First-principles data

Compound; Space group; Method; Average Te nearest-neighbor distance [Å]
monoclinic Sb₄S₃Te₃; #11; r²SCAN+D3(BJ); 2.865
PbGe3STe2Se; Pm; rev-vdW-DF2; 2.812